{"formula": "C-type Y2O3", "case": "Al replacing Y complexed with Ge replacing Y, charge 0, spin 1/2, on the Y site with 6 O at a mean 2.28 Å and the Y site with 6 O at a mean 2.28 Å, about C1 symmetry, nucleus: Y with 6 O at 2.25 to 2.37 Å, 3.79 Å from the atom with the most spin", "xc": "DD-PBE0 on HSE06 geometries", "remark": "this charge is never the stable one; the isotropic part lacks core polarization", "⁸⁹Y isotropic hyperfine coupling constant [MHz]": -6.99, "A_dip(⁸⁹Y) (A∥ = A_iso + 2A_dip) [MHz]": -0.78}
{"formula": "aluminum nitride AlN", "case": "Si replacing Al complexed with Y replacing Al, charge 0, spin 1/2, about C1 symmetry, nucleus: Y with 5 N at 2.15 to 2.92 Å, part of the defect, 2.96 Å from the atom with the most spin", "xc": "r2SCAN on HSE06 geometries", "remark": "the isotropic part lacks core polarization", "⁸⁹Y isotropic hyperfine coupling constant [MHz]": -23.7, "A_dip(⁸⁹Y) (A∥ = A_iso + 2A_dip) [MHz]": -10.3}